Relaxed structures from a DFT study of interstitial H in amorphous Sn-Zn oxide (Sn:Zn = 1:2)

They can include metastable forms and reference structures, such as a clean host or a free molecule. Learned potentials proposed many of the starting structures, and made any amorphous part.

A periodic cell (HO88Sn22Zn44, charge +1), relaxed in r2SCAN:
155
Lattice="12.3566 0 0 0 12.3566 0 0 0 12.3566" pbc="T T T"
O 8.248 0.855 0.088
Zn 10.633 5.885 0.256
Zn 2.804 1.729 0.46
O 2.233 7.624 0.497
Zn 6.32 1.052 0.577
O 4.518 9.079 0.597
O 0.863 1.657 0.656
O 4.812 2.311 0.721
Zn 6.428 9.589 0.683
O 7.227 4.37 0.817
O 5.795 11.579 0.768
Zn 11.536 2.608 0.87
O 4.295 5.513 0.929
Zn 11.274 9.212 0.924
Sn 7.689 6.405 1.034
O 2.751 12.033 0.992
Sn 0.509 12.085 1.005
O 0.601 10.104 1.137
O 11.634 7.262 1.205
O 8.167 8.504 1.219
O 0.938 4.475 1.353
O 9.634 2.789 1.526
Zn 1.099 6.387 1.524
Zn 2.055 9.085 1.932
O 11.011 0.23 1.975
Sn 9.048 0.895 2.037
O 9.47 5.884 1.997
O 7.134 1.577 2.407
Zn 7.227 3.538 2.603
O 2.798 1.968 2.708
O 6.634 6.385 2.705
O 8.4 11.447 2.735
Zn 6.386 11.714 2.728
Zn 4.76 2.272 2.815
Zn 4.819 5.591 2.828
O 10.531 9.185 2.791
Zn 10.13 4.095 2.903
O 6.423 9.709 2.902
Sn 1.522 3.491 3.011
Sn 8.433 9.388 3.038
O 12.03 2.615 3.142
Sn 10.791 7.116 3.134
O 1.161 7.696 3.107
O 0.923 12.138 3.116
Sn 2.929 12.109 3.095
O 2.74 5.09 3.22
O 4.83 0.343 3.32
O 3.08 10.065 3.363
O 5.505 3.855 3.627
O 11.484 5.317 3.602
Zn 4.814 9.034 3.586
Sn 11.694 0.791 3.989
O 4.309 7.2 3.977
O 9.594 1.29 4.105
O 8.498 3.997 4.078
O 8.891 7.488 4.108
Zn 7.767 5.868 4.172
Sn 2.395 6.723 4.31
Zn 11.838 9.804 4.26
O 11.006 11.447 4.898
O 8.586 9.91 5.005
Zn 9.017 11.816 5.007
O 1.455 3.324 5.07
O 11.313 7.968 5.057
O 2.984 12.099 5.242
Zn 4.943 0.505 5.319
Zn 12.038 4.58 5.261
O 6.611 11.82 5.541
O 4.127 2.278 5.642
Sn 8.776 2.597 5.597
O 1.128 5.943 5.622
O 4.789 9.436 5.622
Sn 5.473 3.839 5.698
O 6.615 5.569 5.733
Zn 2.16 1.543 5.835
O 6.81 2.185 5.78
O 0.804 9.974 5.78
Sn 2.84 10.104 5.846
O 0.223 0.959 5.922
O 10.601 3.397 5.888
O 3.897 5.18 5.946
O 2.579 8.044 5.961
Sn 9.475 8.298 5.979
Zn 4.51 7.368 6.096
Zn 6.57 9.967 6.189
Zn 0.568 7.867 6.336
O 8.957 0.675 6.677
Sn 2.178 4.454 6.67
Zn 11.973 11.32 6.694
O 9.205 6.457 6.871
O 7.576 8.441 6.903
Zn 11.881 2.363 7.081
Sn 6.984 0.419 7.28
O 0.181 4.262 7.329
Zn 10.073 4.762 7.322
O 10.33 9.527 7.339
O 8.472 3.652 7.386
Sn 7.16 6.545 7.378
O 5.012 0.527 7.664
O 2.419 2.652 7.682
Zn 4.3 2.287 7.751
O 5.621 3.683 7.838
O 2.986 10.53 7.832
O 5.262 7.108 7.868
O 12.321 7.154 7.993
O 7.073 10.871 8.172
O 2.354 5.426 8.437
Zn 8.733 9.877 8.519
O 12.115 11.505 8.616
Zn 9.514 0.755 8.696
O 10.905 2.012 8.667
Zn 11.121 8.334 8.781
Zn 3.849 12.026 8.891
O 7.54 1.352 8.97
Sn 7.313 3.375 9.017
Sn 0.394 5.489 9.011
Zn 3.84 6.434 9.013
O 7.549 5.616 9.112
O 10.68 5.102 9.198
Zn 3.363 9.422 9.263
Zn 1.106 0.025 9.51
O 9.32 8.29 9.596
Zn 2.2 2.686 9.68
O 9.508 11.448 9.71
Zn 9.301 6.318 9.846
O 2.684 0.829 9.883
Zn 6.262 10.575 9.906
O 0.517 3.587 9.989
Sn 10.836 3.236 10.248
O 3.183 7.939 10.303
O 12.272 9.016 10.261
O 4.426 10.781 10.328
O 8.823 3.413 10.421
Sn 11.294 10.722 10.373
Zn 6.408 5.814 10.618
O 6.175 3.7 10.696
O 4.418 5.72 10.73
O 0.683 6.128 10.88
Zn 1.263 7.939 11.119
H 11.555 0.988 11.276
O 7.405 10.04 11.299
O 0.19 11.946 11.305
O 10.817 1.599 11.469
O 2.844 3.313 11.475
Zn 8.836 8.655 11.525
Zn 8.611 11.579 11.535
Zn 1.046 4.382 11.789
O 9.001 6.606 11.752
Sn 4.659 4.024 11.973
O 11.176 4.193 12.013
O 6.293 7.116 12.014
O 10.169 10.164 11.996
Sn 4.157 7.276 12.149
Zn 8.427 3.106 12.268
Zn 4.118 10.963 12.328

A periodic cell (HO88Sn22Zn44, charge +1), relaxed in HSE06:
155
Lattice="12.3566 0 0 0 12.3566 0 0 0 12.3566" pbc="T T T"
O 8.271 0.839 0.112
Zn 10.622 5.892 0.269
Zn 2.804 1.736 0.471
O 2.24 7.609 0.484
Zn 6.334 1.05 0.579
O 4.522 9.065 0.564
O 0.86 1.651 0.653
O 4.825 2.322 0.706
Zn 6.426 9.578 0.684
O 7.261 4.373 0.814
O 5.8 11.578 0.766
Zn 11.539 2.617 0.862
O 4.307 5.503 0.913
Sn 7.685 6.401 1.038
Zn 11.275 9.22 0.951
O 2.748 12.033 0.996
Sn 0.509 12.096 1.018
O 0.595 10.127 1.149
O 11.624 7.262 1.234
O 8.152 8.497 1.239
O 0.937 4.47 1.353
O 9.649 2.78 1.544
Zn 1.093 6.389 1.536
Zn 2.048 9.082 1.919
O 11.017 0.241 1.988
O 9.458 5.894 2.003
Sn 9.053 0.896 2.053
O 7.144 1.573 2.406
Zn 7.225 3.538 2.601
O 2.799 1.98 2.691
O 6.636 6.356 2.7
O 8.407 11.446 2.729
Zn 6.388 11.711 2.72
Zn 4.759 2.265 2.809
Zn 4.817 5.58 2.825
O 10.509 9.175 2.802
Zn 10.116 4.101 2.919
O 6.425 9.709 2.917
Sn 1.533 3.492 3.002
Sn 8.425 9.394 3.043
Sn 10.757 7.116 3.139
O 1.19 7.694 3.103
Sn 2.93 12.097 3.089
O 0.936 12.174 3.111
O 12.051 2.621 3.16
O 2.729 5.097 3.208
O 4.818 0.336 3.316
O 3.084 10.071 3.338
O 5.505 3.843 3.634
O 11.46 5.336 3.613
Zn 4.807 9.04 3.603
Sn 11.701 0.803 3.984
O 4.309 7.194 3.985
O 9.605 1.295 4.114
O 8.49 3.987 4.088
O 8.877 7.49 4.111
Zn 7.756 5.863 4.181
Sn 2.403 6.721 4.301
Zn 11.803 9.799 4.295
O 11.03 11.471 4.901
O 8.607 9.91 4.996
Zn 9.045 11.813 5.023
O 1.475 3.335 5.056
O 11.291 7.966 5.053
Zn 12.052 4.564 5.243
O 2.979 12.081 5.232
Zn 4.936 0.486 5.317
O 4.143 2.266 5.639
Sn 8.776 2.596 5.603
O 1.147 5.938 5.606
O 4.766 9.445 5.629
O 6.603 11.818 5.563
Sn 5.479 3.827 5.698
O 6.618 5.546 5.748
Zn 2.17 1.556 5.824
O 6.82 2.186 5.789
O 0.811 9.981 5.788
O 0.229 0.98 5.915
O 10.588 3.408 5.892
O 3.903 5.155 5.943
O 2.57 8.048 5.94
Sn 2.832 10.101 5.859
Sn 9.45 8.291 5.975
Zn 4.495 7.366 6.095
Zn 6.544 9.974 6.219
Zn 0.562 7.843 6.323
O 8.948 0.68 6.679
Sn 2.183 4.457 6.66
Zn 12.04 11.372 6.692
O 9.18 6.462 6.865
O 7.549 8.425 6.869
Zn 11.868 2.378 7.082
Sn 6.985 0.425 7.28
O 0.193 4.265 7.313
Zn 10.048 4.77 7.321
O 10.303 9.494 7.333
O 8.473 3.633 7.395
Sn 7.145 6.542 7.373
O 5.026 0.527 7.677
Zn 4.313 2.285 7.738
O 2.438 2.673 7.671
O 5.638 3.673 7.832
O 2.989 10.519 7.83
O 5.256 7.096 7.858
O 12.316 7.139 7.985
O 7.087 10.879 8.177
O 2.344 5.432 8.418
Zn 8.749 9.884 8.529
O 12.115 11.499 8.628
Zn 9.507 0.763 8.707
O 10.911 2.011 8.678
Zn 11.127 8.334 8.769
Zn 3.831 12.03 8.879
O 7.536 1.36 8.961
Sn 7.312 3.375 9.015
Sn 0.39 5.481 8.992
Zn 3.835 6.422 9.016
O 7.539 5.621 9.099
O 10.681 5.1 9.191
Zn 3.386 9.434 9.28
Zn 1.069 0.05 9.561
O 9.327 8.284 9.598
Zn 2.199 2.704 9.668
O 9.527 11.447 9.723
Zn 9.29 6.315 9.847
O 2.668 0.843 9.851
Zn 6.273 10.594 9.913
O 0.508 3.592 9.978
Sn 10.836 3.248 10.24
O 12.283 9.025 10.245
O 3.197 7.935 10.301
O 4.433 10.799 10.32
O 8.823 3.413 10.412
Sn 11.297 10.71 10.375
Zn 6.413 5.801 10.625
O 6.164 3.706 10.685
O 4.419 5.719 10.733
O 0.683 6.121 10.85
Zn 1.276 7.921 11.094
H 11.52 0.984 11.289
O 7.41 10.042 11.303
O 0.148 11.952 11.326
O 10.815 1.629 11.468
O 2.848 3.317 11.472
Zn 8.83 8.648 11.521
Zn 8.636 11.561 11.56
Zn 1.042 4.391 11.779
O 8.992 6.605 11.759
Sn 4.653 4.021 11.96
O 11.165 4.203 12.002
O 6.29 7.098 12.024
O 10.181 10.14 11.989
Sn 4.158 7.263 12.143
Zn 8.467 3.112 12.275
Zn 4.126 10.961 12.331

A periodic cell (O88Sn22Zn44), relaxed in r2SCAN:
154
Lattice="12.3566 0 0 0 12.3566 0 0 0 12.3566" pbc="T T T"
O 8.315 0.831 0.052
Zn 10.657 5.812 0.25
O 2.201 7.682 0.443
Zn 6.364 1.048 0.495
O 0.892 1.492 0.521
Zn 2.842 1.713 0.47
O 4.515 9.075 0.569
Zn 6.424 9.585 0.623
O 4.833 2.294 0.662
Zn 11.498 2.395 0.668
O 5.768 11.595 0.71
O 7.241 4.346 0.8
O 4.289 5.534 0.902
Zn 11.271 9.178 0.915
Sn 7.693 6.388 0.982
O 2.721 11.903 1.093
O 11.65 7.225 1.199
O 8.114 8.487 1.168
Sn 0.514 11.958 1.194
O 0.988 4.475 1.319
O 9.689 2.717 1.471
Zn 1.124 6.384 1.513
O 0.423 10.045 1.855
O 11.031 0.229 2.001
Sn 9.047 0.854 2.033
O 9.469 5.836 1.969
Zn 2.12 9.026 1.99
O 7.141 1.571 2.343
O 2.826 1.981 2.61
Zn 7.251 3.527 2.585
O 8.37 11.412 2.636
Zn 6.374 11.709 2.648
O 6.656 6.36 2.663
O 10.415 9.12 2.719
Zn 4.79 2.267 2.774
Zn 4.853 5.576 2.793
Zn 10.203 4.009 2.879
O 6.395 9.713 2.867
Sn 1.532 3.485 2.988
Sn 8.392 9.365 3.002
O 12.034 2.611 3.109
Sn 10.743 7.084 3.106
O 1.293 7.6 3.101
Sn 2.979 12.1 3.15
O 2.81 5.028 3.213
O 0.988 12.298 3.208
O 4.871 0.354 3.336
O 3.11 10.055 3.432
O 5.529 3.841 3.602
O 11.493 5.305 3.573
Zn 4.84 9.017 3.626
Sn 11.685 0.827 4.046
O 8.532 3.951 4.038
O 4.38 7.176 3.985
Zn 11.974 9.871 3.957
O 9.57 1.243 4.12
Zn 7.785 5.815 4.132
O 8.856 7.46 4.092
Sn 2.489 6.64 4.339
O 11.049 11.407 4.841
O 1.476 3.296 5.045
O 11.322 7.993 4.955
O 8.568 9.905 4.966
Zn 9.066 11.774 5.082
Zn 12.035 4.587 5.242
O 3.027 12.094 5.264
Zn 5.005 0.512 5.354
O 4.142 2.266 5.627
Sn 8.759 2.569 5.611
O 1.142 5.917 5.595
O 6.62 11.815 5.649
Sn 5.481 3.833 5.679
O 6.615 5.565 5.688
O 4.81 9.424 5.651
O 0.817 9.938 5.684
Zn 2.178 1.515 5.846
O 6.796 2.171 5.754
O 10.591 3.384 5.831
Sn 2.846 10.082 5.841
O 0.236 0.963 5.919
O 3.885 5.185 5.899
Sn 9.497 8.297 5.921
O 2.608 8.014 5.964
Zn 4.554 7.388 6.111
Zn 0.554 7.857 6.237
Zn 6.579 9.955 6.242
O 8.946 0.619 6.727
Sn 2.191 4.43 6.652
Zn 11.985 11.164 6.696
O 9.239 6.437 6.808
O 7.605 8.418 6.88
Zn 11.924 2.368 7.044
O 8.399 3.698 7.328
O 0.198 4.246 7.283
Zn 10.063 4.714 7.302
Sn 7.209 6.51 7.337
O 10.325 9.519 7.299
Sn 6.965 0.361 7.425
Zn 4.372 2.236 7.737
O 2.475 2.646 7.661
O 4.917 0.43 7.756
O 5.599 3.709 7.809
O 2.903 10.54 7.812
O 5.307 7.068 7.859
O 12.282 7.118 7.895
O 7.056 10.809 8.234
Zn 10.094 0.405 8.443
O 10.678 2.197 8.443
O 2.349 5.421 8.415
Zn 8.727 9.826 8.552
O 11.876 11.716 8.554
Zn 11.106 8.305 8.732
Zn 3.463 12.126 8.937
Sn 7.303 3.358 9.002
Sn 0.371 5.487 8.962
Zn 3.834 6.449 8.967
O 7.315 1.374 9.064
O 7.559 5.601 9.087
O 10.675 5.077 9.164
Zn 3.3 9.486 9.267
Zn 2.26 2.752 9.616
O 9.318 8.224 9.564
O 9.526 11.37 9.703
Zn 9.303 6.265 9.85
O 0.518 3.594 9.924
Zn 6.156 10.631 9.942
O 2.406 0.883 10.051
O 12.348 9.034 10.076
Sn 10.819 3.162 10.168
O 3.189 7.955 10.255
Sn 11.415 10.762 10.32
O 4.319 10.865 10.325
O 8.818 3.413 10.416
Zn 6.361 5.828 10.54
O 6.152 3.756 10.669
O 4.367 5.729 10.701
Zn 0.669 0.898 10.802
O 0.637 6.136 10.839
Zn 1.256 7.939 11.032
O 11.202 1.441 11.139
O 7.4 10.05 11.257
Zn 8.641 11.58 11.444
O 2.821 3.337 11.476
Zn 8.861 8.657 11.487
O 0.426 11.431 11.6
Zn 1.001 4.385 11.749
O 9.039 6.586 11.747
Sn 4.64 4.037 11.947
O 10.256 10.082 11.924
O 11.181 4.104 11.971
O 6.283 7.097 11.963
Sn 4.14 7.286 12.107
Zn 8.445 3.104 12.255
Zn 4.073 10.958 12.309

A periodic cell (O88Sn22Zn44), relaxed in HSE06:
154
Lattice="12.3566 0 0 0 12.3566 0 0 0 12.3566" pbc="T T T"
O 8.331 0.821 0.073
Zn 10.642 5.815 0.265
O 2.213 7.666 0.44
Zn 6.373 1.046 0.5
O 0.885 1.484 0.515
Zn 2.834 1.732 0.481
O 4.523 9.061 0.544
Zn 11.483 2.386 0.634
Zn 6.427 9.573 0.63
O 4.84 2.307 0.651
O 5.771 11.595 0.708
O 7.275 4.348 0.802
O 4.299 5.521 0.888
Zn 11.27 9.183 0.935
Sn 7.691 6.382 0.993
O 2.716 11.899 1.098
O 11.639 7.224 1.22
O 8.107 8.477 1.192
Sn 0.517 11.967 1.196
O 0.983 4.469 1.319
O 9.701 2.707 1.486
Zn 1.115 6.384 1.52
O 0.421 10.067 1.843
O 11.04 0.246 2.009
Sn 9.051 0.856 2.046
O 9.46 5.847 1.98
Zn 2.098 9.027 1.986
O 7.15 1.562 2.346
O 2.819 1.999 2.594
Zn 7.248 3.523 2.586
O 8.378 11.408 2.609
Zn 6.377 11.707 2.639
O 6.658 6.331 2.664
O 10.408 9.114 2.73
Zn 4.78 2.261 2.771
Zn 4.849 5.565 2.792
Zn 10.196 4.01 2.895
O 6.402 9.714 2.885
Sn 1.536 3.489 2.982
Sn 8.393 9.376 3.006
O 12.048 2.624 3.146
Sn 10.722 7.087 3.112
O 1.296 7.602 3.101
Sn 2.977 12.077 3.145
O 2.79 5.041 3.202
O 1 12.324 3.197
O 4.854 0.345 3.328
O 3.111 10.052 3.418
O 5.526 3.829 3.607
O 11.473 5.323 3.585
Zn 4.839 9.018 3.637
Sn 11.693 0.837 4.031
O 8.527 3.94 4.047
O 4.37 7.172 3.985
Zn 11.938 9.858 4.002
O 9.582 1.244 4.129
Zn 7.783 5.813 4.143
O 8.851 7.466 4.093
Sn 2.484 6.646 4.327
O 11.077 11.435 4.846
O 1.496 3.306 5.035
O 11.304 8 4.958
O 8.594 9.911 4.954
Zn 9.105 11.77 5.117
Zn 12.049 4.574 5.229
Zn 5.001 0.499 5.348
O 3.022 12.078 5.252
O 4.159 2.258 5.62
Sn 8.76 2.567 5.616
O 1.158 5.915 5.583
Sn 5.49 3.823 5.677
O 6.62 5.543 5.701
O 4.789 9.426 5.656
O 0.831 9.956 5.698
O 6.611 11.812 5.674
Zn 2.196 1.531 5.831
O 6.807 2.174 5.758
O 10.58 3.395 5.837
Sn 2.846 10.078 5.848
O 0.245 0.971 5.915
O 3.894 5.162 5.894
O 2.596 8.018 5.941
Sn 9.472 8.295 5.92
Zn 4.535 7.377 6.105
Zn 0.547 7.845 6.234
Zn 6.549 9.961 6.275
Sn 2.198 4.438 6.642
O 8.939 0.622 6.739
Zn 12.101 11.283 6.683
O 9.21 6.444 6.804
O 7.57 8.401 6.839
Zn 11.92 2.387 7.038
O 8.403 3.674 7.339
O 0.213 4.252 7.269
Zn 10.038 4.724 7.3
Sn 7.191 6.51 7.332
O 10.279 9.482 7.307
Sn 6.965 0.363 7.428
O 2.495 2.668 7.646
Zn 4.385 2.238 7.721
O 4.926 0.435 7.761
O 5.615 3.704 7.8
O 5.297 7.059 7.848
O 2.905 10.531 7.809
O 12.281 7.109 7.894
O 7.064 10.816 8.245
O 10.697 2.192 8.45
O 2.34 5.431 8.395
Zn 10.101 0.405 8.463
Zn 8.735 9.828 8.567
O 11.876 11.706 8.565
Zn 11.102 8.303 8.72
Sn 0.37 5.481 8.945
Zn 3.467 12.126 8.932
Sn 7.3 3.359 8.998
Zn 3.829 6.441 8.975
O 7.296 1.384 9.054
O 7.546 5.606 9.073
O 10.676 5.079 9.155
Zn 3.32 9.496 9.282
Zn 2.241 2.754 9.599
O 9.316 8.214 9.573
O 9.546 11.365 9.723
O 0.509 3.602 9.912
Zn 9.289 6.258 9.853
O 2.378 0.888 10.011
Zn 6.171 10.647 9.959
O 12.346 9.031 10.073
Sn 10.815 3.178 10.155
O 3.201 7.954 10.258
Sn 11.418 10.744 10.32
O 4.328 10.874 10.324
O 8.815 3.413 10.404
Zn 6.371 5.817 10.554
O 6.141 3.759 10.662
O 4.371 5.732 10.707
Zn 0.656 0.89 10.793
O 0.641 6.128 10.812
Zn 1.271 7.92 11.013
O 11.197 1.472 11.128
O 7.406 10.051 11.27
O 2.824 3.336 11.467
Zn 8.857 8.646 11.489
Zn 8.675 11.559 11.481
O 0.389 11.443 11.608
Zn 0.993 4.389 11.741
O 9.024 6.578 11.756
Sn 4.631 4.033 11.933
O 10.263 10.064 11.921
O 11.165 4.113 11.957
O 6.281 7.079 11.981
Sn 4.143 7.273 12.107
Zn 8.477 3.112 12.257
Zn 4.08 10.951 12.316

A periodic cell (HO88Sn22Zn44, charge +1), relaxed in r2SCAN:
155
Lattice="12.3566 0 0 0 12.3566 0 0 0 12.3566" pbc="T T T"
O 8.225 0.845 0.069
Zn 10.573 5.86 0.264
Zn 6.27 1.063 0.504
Zn 2.817 1.798 0.45
O 2.174 7.604 0.486
O 0.876 1.69 0.658
O 7.06 4.38 0.71
O 4.397 9.093 0.659
Zn 6.37 9.537 0.657
O 5.777 11.576 0.719
O 4.777 2.322 0.785
Zn 11.515 2.621 0.874
O 4.288 5.523 0.897
Sn 7.658 6.411 1.05
Zn 11.279 9.229 0.951
Sn 0.522 12.107 1.002
O 2.737 12.052 1.008
O 0.608 10.119 1.126
O 11.573 7.255 1.203
O 8.216 8.48 1.233
O 0.917 4.472 1.362
O 9.567 2.81 1.495
Zn 1.039 6.384 1.525
Zn 2.072 9.09 1.913
O 10.996 0.257 1.957
Sn 9.02 0.906 2.022
O 9.423 5.845 1.987
O 7.103 1.584 2.364
Zn 7.185 3.539 2.569
O 6.607 6.336 2.707
O 8.376 11.454 2.727
Zn 6.359 11.707 2.659
O 2.776 1.949 2.767
Zn 4.749 2.247 2.832
Zn 4.772 5.567 2.821
O 10.526 9.188 2.809
O 6.407 9.687 2.843
Zn 10.113 4.062 2.912
Sn 1.506 3.481 3.015
Sn 8.422 9.4 3.032
O 11.995 2.625 3.136
Sn 10.751 7.11 3.136
O 1.147 7.698 3.092
O 0.899 12.142 3.118
Sn 2.908 12.113 3.113
O 2.729 5.078 3.227
O 4.823 0.313 3.332
O 3.059 10.065 3.392
O 5.486 3.844 3.632
O 11.44 5.316 3.613
Zn 4.803 9.031 3.581
Sn 11.665 0.791 3.979
O 4.291 7.193 3.963
O 9.57 1.295 4.093
O 8.467 3.974 4.063
O 8.871 7.472 4.105
Zn 7.757 5.844 4.171
Sn 2.377 6.724 4.3
Zn 11.826 9.795 4.282
O 10.991 11.448 4.899
O 8.572 9.899 5
Zn 8.999 11.812 5.003
O 1.429 3.318 5.073
O 11.296 7.954 5.066
Zn 4.942 0.489 5.329
Zn 12.017 4.584 5.272
O 2.973 12.089 5.264
Sn 8.748 2.593 5.61
O 1.119 5.934 5.62
O 4.788 9.405 5.619
O 6.602 11.796 5.565
O 4.117 2.259 5.658
Sn 5.457 3.82 5.706
O 6.599 5.551 5.721
Zn 2.156 1.538 5.842
O 6.789 2.167 5.786
O 0.796 9.968 5.795
Sn 2.838 10.086 5.845
O 0.209 0.96 5.917
O 10.573 3.394 5.906
O 3.891 5.176 5.951
O 2.569 8.029 5.958
Sn 9.456 8.283 5.98
Zn 4.5 7.344 6.105
Zn 6.555 9.943 6.212
Zn 0.559 7.853 6.345
O 8.954 0.669 6.662
Sn 2.174 4.438 6.667
Zn 12.002 11.36 6.684
O 9.204 6.434 6.881
O 7.563 8.404 6.894
Zn 11.88 2.361 7.089
Sn 6.982 0.392 7.297
O 0.181 4.255 7.33
Zn 10.047 4.727 7.347
O 8.413 3.666 7.412
Sn 7.166 6.496 7.366
O 10.307 9.495 7.353
O 5.012 0.508 7.697
O 2.413 2.642 7.688
Zn 4.297 2.267 7.784
O 3.008 10.468 7.843
O 5.598 3.689 7.851
O 5.277 7.081 7.884
O 12.339 7.139 8.012
O 7.067 10.838 8.189
O 2.372 5.385 8.454
Zn 8.731 9.857 8.541
O 12.118 11.531 8.613
Zn 9.529 0.744 8.681
O 10.909 2.013 8.68
Zn 11.122 8.32 8.779
Zn 3.821 11.99 8.899
O 7.591 1.321 8.956
Sn 0.407 5.463 9.02
Zn 3.897 6.316 9.032
Sn 7.26 3.337 9.073
O 10.693 5.086 9.199
O 7.519 5.626 9.157
Zn 3.387 9.35 9.272
Zn 1.086 0.089 9.514
O 9.323 8.262 9.623
Zn 2.272 2.727 9.71
O 9.518 11.432 9.706
Zn 9.332 6.288 9.843
O 2.691 0.839 9.884
Zn 6.246 10.579 9.924
O 0.532 3.566 10.009
O 12.287 9.024 10.238
Sn 10.836 3.233 10.268
O 3.214 7.848 10.315
O 4.402 10.736 10.338
O 8.818 3.457 10.423
Sn 11.309 10.728 10.369
Zn 6.524 6.347 10.549
O 6.099 3.108 10.713
O 4.694 5.703 10.708
O 0.696 6.112 10.88
Zn 1.241 7.927 11.108
H 11.528 0.983 11.292
O 7.402 10.024 11.307
O 0.182 11.972 11.305
O 10.798 1.603 11.491
O 2.938 3.4 11.466
Zn 8.604 11.573 11.521
Zn 8.86 8.663 11.553
O 8.911 6.575 11.737
Zn 1.106 4.377 11.798
Sn 4.85 4.021 11.968
O 11.183 4.203 12.015
O 10.183 10.163 11.994
O 6.253 7.337 12.114
Zn 8.32 3.042 12.224
Sn 4.106 7.273 12.179
Zn 4.074 10.971 12.335

A periodic cell (HO88Sn22Zn44, charge +1), relaxed in HSE06:
155
Lattice="12.3566 0 0 0 12.3566 0 0 0 12.3566" pbc="T T T"
O 8.246 0.836 0.096
Zn 10.574 5.865 0.278
Zn 6.291 1.06 0.529
Zn 2.812 1.793 0.47
O 2.193 7.597 0.479
O 0.867 1.674 0.648
O 4.431 9.078 0.614
O 7.115 4.381 0.729
Zn 6.382 9.537 0.668
O 5.784 11.577 0.732
O 4.793 2.331 0.767
Zn 11.518 2.62 0.864
O 4.302 5.513 0.884
Zn 11.275 9.23 0.971
O 2.735 12.046 1.011
Sn 0.519 12.112 1.015
Sn 7.658 6.404 1.051
O 0.595 10.136 1.144
O 11.573 7.253 1.232
O 8.184 8.479 1.25
O 0.922 4.469 1.363
O 9.591 2.799 1.515
Zn 1.044 6.388 1.537
Zn 2.054 9.087 1.914
O 11.004 0.265 1.97
Sn 9.029 0.906 2.039
O 9.418 5.859 1.996
O 7.119 1.577 2.375
Zn 7.188 3.538 2.573
O 2.775 1.964 2.737
O 6.612 6.321 2.702
O 8.388 11.452 2.727
Zn 6.365 11.708 2.672
Zn 4.743 2.249 2.827
Zn 4.778 5.562 2.818
O 10.502 9.173 2.816
Zn 10.104 4.068 2.929
O 6.41 9.695 2.876
Sn 1.515 3.486 3.008
Sn 8.414 9.404 3.039
Sn 10.722 7.108 3.14
O 1.176 7.694 3.094
Sn 2.912 12.1 3.106
O 0.914 12.175 3.113
O 12.019 2.628 3.153
O 2.722 5.086 3.216
O 4.809 0.315 3.327
O 3.064 10.07 3.365
O 5.487 3.836 3.639
O 11.424 5.331 3.622
Zn 4.797 9.037 3.6
Sn 11.677 0.803 3.976
O 4.293 7.189 3.975
O 9.587 1.299 4.102
O 8.464 3.966 4.076
O 8.859 7.473 4.11
Zn 7.745 5.841 4.178
Sn 2.387 6.722 4.295
Zn 11.791 9.789 4.312
O 11.017 11.469 4.899
O 8.597 9.899 4.993
Zn 9.029 11.809 5.014
O 1.45 3.33 5.06
O 11.275 7.952 5.061
Zn 4.933 0.473 5.326
Zn 12.031 4.571 5.256
O 2.967 12.072 5.25
O 4.131 2.252 5.649
Sn 8.751 2.591 5.612
O 1.138 5.931 5.606
O 4.763 9.419 5.63
O 6.595 11.794 5.578
Sn 5.464 3.81 5.704
O 6.604 5.53 5.738
Zn 2.164 1.551 5.83
O 6.8 2.169 5.79
O 0.801 9.973 5.8
O 0.215 0.979 5.91
O 10.563 3.404 5.906
O 3.896 5.152 5.95
O 2.56 8.035 5.941
Sn 2.827 10.085 5.858
Sn 9.434 8.276 5.976
Zn 4.486 7.345 6.104
Zn 6.532 9.952 6.237
Zn 0.553 7.831 6.333
O 8.945 0.673 6.663
Sn 2.178 4.443 6.659
Zn 12.052 11.393 6.685
O 9.177 6.441 6.878
O 7.536 8.391 6.859
Zn 11.866 2.375 7.086
Sn 6.983 0.4 7.288
O 0.19 4.259 7.315
Zn 10.025 4.736 7.345
O 10.284 9.468 7.345
O 8.422 3.64 7.415
Sn 7.15 6.501 7.362
O 5.024 0.51 7.696
O 2.432 2.664 7.676
Zn 4.309 2.268 7.765
O 5.618 3.677 7.836
O 3.001 10.47 7.839
O 5.269 7.074 7.874
O 12.33 7.128 8.004
O 7.08 10.849 8.189
O 2.355 5.398 8.432
Zn 8.747 9.867 8.548
O 12.115 11.514 8.626
Zn 9.517 0.752 8.695
O 10.908 2.014 8.685
Zn 11.125 8.321 8.77
O 7.574 1.326 8.947
Zn 3.815 12 8.884
Sn 0.399 5.458 9.001
Zn 3.873 6.331 9.029
Sn 7.267 3.336 9.06
O 7.517 5.625 9.136
O 10.69 5.085 9.194
Zn 3.403 9.376 9.288
Zn 1.06 0.084 9.557
O 9.326 8.259 9.621
Zn 2.252 2.728 9.697
O 9.532 11.433 9.721
O 2.674 0.846 9.849
Zn 9.318 6.289 9.847
Zn 6.261 10.597 9.928
O 0.519 3.573 9.993
O 12.288 9.027 10.235
Sn 10.834 3.241 10.257
O 3.221 7.863 10.314
O 4.415 10.761 10.327
O 8.819 3.443 10.413
Sn 11.307 10.715 10.376
Zn 6.496 6.248 10.557
O 6.096 3.207 10.692
O 4.642 5.704 10.711
O 0.696 6.105 10.851
Zn 1.255 7.91 11.09
H 11.513 0.983 11.3
O 7.405 10.03 11.311
O 0.151 11.964 11.325
O 10.801 1.622 11.48
O 2.922 3.385 11.468
Zn 8.846 8.654 11.545
Zn 8.628 11.559 11.549
O 8.921 6.579 11.749
Zn 1.089 4.383 11.789
Sn 4.806 4.014 11.954
O 11.175 4.206 12.004
O 10.188 10.14 11.99
O 6.26 7.276 12.104
Zn 8.366 3.065 12.238
Sn 4.116 7.264 12.169
Zn 4.092 10.967 12.339
